[r²SCAN] Ag6F12Hg in R-3, rhombohedral: magnitude of the Ag spin magnetic moment with spin-orbit coupling = 0.39 Bohr magnetons, magnitude of the F spin magnetic moment with spin-orbit coupling = 0.12 Bohr magnetons, total spin magnetization with SOC = 3.91 μB per formula unit
[r2SCAN+U] BaPbCu2F8 in I422: magnitude of the Cu spin magnetic moment with spin-orbit coupling = 0.78 Bohr magnetons
[r2SCAN+U] F4O2PuRb2 in C2/m, monoclinic: magnitude of the Pu spin magnetic moment with spin-orbit coupling = 1.53 Bohr magnetons, total spin magnetization with SOC = 1.87 μB per formula unit
[r²SCAN] MgMn2Pt9 in P4/mmm, tetragonal: magnitude of the Mn spin magnetic moment with spin-orbit coupling = 4.04 Bohr magnetons
[r²SCAN] Bi2ClGdO4 in P4/mmm, tetragonal: magnitude of the Gd spin magnetic moment with spin-orbit coupling = 6.86 Bohr magnetons
[r2SCAN+U] I6K2PuRb in R3, rhombohedral: magnitude of the Pu spin magnetic moment with spin-orbit coupling = 4.76 Bohr magnetons, total spin magnetization with SOC = 4.86 μB per formula unit
[r²SCAN] CoFe2Sn3 in Cmmm, orthorhombic: magnitude of the Fe spin magnetic moment with spin-orbit coupling = 2.71 Bohr magnetons, magnitude of the Co spin magnetic moment with spin-orbit coupling = 1.68 Bohr magnetons, total spin magnetization with SOC = 6.76 μB per formula unit
[r2SCAN+rVV10] LiNpSe4Tl2 in P2/m, monoclinic: magnitude of the Np spin magnetic moment with spin-orbit coupling = 2.51 Bohr magnetons, magnitude of the Se spin magnetic moment with spin-orbit coupling = 0.11 Bohr magnetons
[r²SCAN] IrO7Y3 in P2_1/m, monoclinic: magnitude of the Ir spin magnetic moment with spin-orbit coupling = 0.72 Bohr magnetons
[r²SCAN] MnS3TlU in Cmcm, orthorhombic: magnitude of the Mn spin magnetic moment with spin-orbit coupling = 3.86 Bohr magnetons, magnitude of the U spin magnetic moment with spin-orbit coupling = 2.12 Bohr magnetons
[r2SCAN+rVV10] NpSe4Sr2 in Pbam, orthorhombic: magnitude of the Np spin magnetic moment with spin-orbit coupling = 2.89 Bohr magnetons
[r2SCAN+rVV10] MnSb4S7 in C2/m: magnitude of the Mn spin magnetic moment with spin-orbit coupling = 4.25 Bohr magnetons